MACE-MPA-0 (machine-learned potential) run on Cu3In2 [P-3m1] finished: formation energy = 0.04 eV/atom
optB88-vdW run on YSc2InN4 [#47] finished: formation energy = -1.53 eV/atom
r2SCAN+rVV10 run on SnReSe4 [#10] (remark: doubtful: it includes the strain energy of another functional's geometry) finished: formation energy = -0.25 eV/atom
HSE06 run on Mn3FePd2Ni6 [Pmm2] (remark: doubtful: it includes the strain energy of another functional's geometry) finished: formation energy = -0.25 eV/atom
PET-OMAD-S (machine-learned potential) run on ordered Sn0.4Ge0.6Se0.4Te0.6 [#12] finished: formation energy = -0.21 eV/atom
PBEsol run on NbCrF6 [#123] (remark: doubtful) finished: formation energy = -2.63 eV/atom
PET-OMat-S (machine-learned potential) run on Cu2ZnSnS2Se2 [#1], P1 ordering, 50% unlike pairs finished: formation energy = -0.42 eV/atom
LDA run on Ti3MoAl2 [#65] (remark: doubtful: it includes the strain energy of another functional's geometry) finished: formation energy = -0.38 eV/atom
TPSS run on BaBi2Al2O7 [R32] (remark: doubtful: it includes the strain energy of another functional's geometry) finished: formation energy = -2.30 eV/atom
PET-MAD-S 1.6 (machine-learned potential) run on RuTeCl [#2], P-1 ordering, 54% unlike pairs (remark: doubtful: it includes the strain energy of another functional's geometry) finished: formation energy = -0.38 eV/atom
r2SCAN run on YbZn2P2 [P-3m1] finished: formation energy = -0.86 eV/atom
r2SCAN run on NbNi2Si [#225] finished: formation energy = -0.37 eV/atom
N12 run on InAl2BP4 [#44] (remark: doubtful: it includes the strain energy of another functional's geometry) finished: formation energy = 0.13 eV/atom
RPA@r2SCAN run on Au2AsSe [#166] finished: formation energy = 0.16 eV/atom
BLYP run on LaLuH2O2S2 [#6] (remark: doubtful: it includes the strain energy of another functional's geometry) finished: formation energy = -2.10 eV/atom
PBEsol run on Ba3Sr2CdO6 [#5] finished: formation energy = -2.41 eV/atom